DFT results

HSE06 hybrid DFT run on SrNiS₃ (P6₃/mmc) finished: formation energy per atom = -0.93 eV per atom
PET-OMat-S (machine-learned potential) run on MgCdY₆Al₄ (P4/mmm), 1 + 1 superlattice finished: volume per atom = 24.5 A^3/atom
r2SCAN meta-GGA run on ZrRhPdAg (Pmmm) finished: volume per atom = 16.3 A^3/atom
MACE-MPA-0 (machine-learned potential) run on CrMoP₂ (P3̄m1), 3 + 3 superlattice finished: formation energy per atom = -0.56 eV per atom
BLYP run on Ni₄In₃Sn₃ (P2/m), 1 + 1 superlattice finished: near-Fermi-level density of states (DOS, window half-width ≈ 0.4 eV) = 0.414 states/eV per atom
GGA-PBEsol run on Ti2Cu3 (P4/nmm) finished: unit-cell edge length a = 3.112 angstrom, lattice parameter c = 13.80 angstrom, D_calc = 7.115 g/cm^3, average nearest-neighbour interatomic distance = 2.562 angstrom, average distance from Ti to its 10 nearest neighbors = 2.668 angstrom; vs measured: a = 3.13, c = 13.95 Å (tetragonal)
GGA-PBEsol run on TiGeO4 (P-421m), 2 + 2 superlattice finished: computed electronic band gap = 1.46 eV
r2SCAN meta-GGA run on U₂AsPS₂ (P4/nmm), 1 + 1 superlattice finished: net spin moment = 0.85 μ_B/atom
DFT-LDA run on Nb₂Fe (I4/mmm) finished: volume per atom = 14.8 A^3/atom
TASK run on YZn2Ga2 (P4/nmm) finished: near-Fermi-level density of states (DOS, window half-width ≈ 0.4 eV) = 0.214 states/eV per atom
GGA-PBEsol run on Co₂NiPdSi₄ (P1), 2 + 2 superlattice finished: formation energy per atom = -0.57 eV per atom
r2SCAN meta-GGA run on Ti₄Fe₃Ir (P4/mmm) (remark: doubtful) finished: formation energy per atom = -0.44 eV per atom
r2SCAN meta-GGA run on Sr2Fe2BiAsN (Cm), 1 + 1 superlattice (remark: not the ground state; doubtful) finished: near-Fermi-level density of states (DOS, window half-width ≈ 0.4 eV) = 0.683 states/eV per atom, Voigt–Reuss–Hill shear modulus = 33.20 GPa, isotropic Young's modulus in the Voigt–Reuss–Hill (VRH) scheme = 84.26 GPa, highest Gamma-point phonon wavenumber of the calculated cell = 841.3 cm^-1, Poisson's ratio (Hill) = 0.269, polycrystalline P-wave velocity = 3.930 km s⁻¹
HSE06 hybrid DFT run on ZrRu₂SiGe (Pmmn), 2 + 2 superlattice finished: volume per atom = 15.9 A^3/atom
HSE06 hybrid DFT run on In2BiAs (P-4m2) (remark: doubtful: it includes the strain energy of another functional's geometry) finished: formation energy per atom = -0.17 eV per atom
PBEsol+DMFT run on CoPtCu (C2/m) finished: max. long-lived d moment (PM state) = 1.440 μ_B, largest unscreened (instantaneous) d-shell local moment = 1.809 μ_B, quasiparticle mass renormalisation = 3.038
r2SCAN meta-GGA run on SnPbBi₂O₄Cl₂ (Amm2) finished: average electron effective mass = 0.37 m0
MACE-MPA-0 (machine-learned potential) run on GaBiAl2O6 (R3), 1 + 1 superlattice finished: Voigt–Reuss–Hill shear modulus = 79.60 GPa, isotropic Young's modulus in the Voigt–Reuss–Hill (VRH) scheme = 205.2 GPa, highest Gamma-point phonon wavenumber of the calculated cell = 705.9 cm^-1, Poisson's ratio (Hill) = 0.289, polycrystalline P-wave velocity = 6.307 km s⁻¹, shear sound speed (polycrystalline) = 3.434 km s⁻¹
SG4 run on IrRhSi2 (Pmn21), 2 + 2 superlattice finished: volume per atom = 13.7 A^3/atom
GGA-PBEsol run on Y₂MoO₂ (I4/mmm) finished: volume per atom = 18.2 A^3/atom
SCAN+rVV10 run on V₂RuPt (Pmmm), 4 + 4 superlattice finished: near-Fermi-level density of states (DOS, window half-width ≈ 0.4 eV) = 1.020 states/eV per atom
HSE06 hybrid DFT run on In3Ga3As2Sb4 (C222), 2 + 2 superlattice finished: formation energy per atom = 0.03 eV per atom
r2SCAN meta-GGA run on HfTiV6 (P4mm), 1 + 1 superlattice finished: volume per atom = 14.8 A^3/atom
r2SCAN meta-GGA run on Mg₂Cd₂SSe₃ (Cm) finished: hole effective mass m_h* harmonically averaged over directions = 0.437 m0